## bare anatase TiO2(101), reaction AlCl3 → AlCl2* + Cl* (dissociative adsorption), in-plane supercell area of 1.16 nm²
transition-state theory on r²SCAN+rVV10 results
remark: this method missed its lab check on barriers
log10 k for the surface reaction of the adsorbed reactant (k in s⁻¹, 100 °C): -0.7
log10 k for the surface reaction of the adsorbed reactant (k in s⁻¹, 200 °C): 2.1
log10 k for the surface reaction of the adsorbed reactant (k in s⁻¹, 300 °C): 3.9
log10 k for the surface reaction of the adsorbed reactant (k in s⁻¹, 400 °C): 5.2

## Cu (space group Fm-3m), cleavage through a sheet of Sn on Cu sites in the (111) plane, 9.04 Sn per nm² or 1 per 2 primitive cells of the plane, neutral cell, cut between atomic planes 2.06 Å apart
PBEsol on rescaled r²SCAN geometries results
remark: not checked against measurements; the guests by themselves already part the crystal
Griffith work of fracture after relaxation (both fracture surfaces together): 1.415 J/m²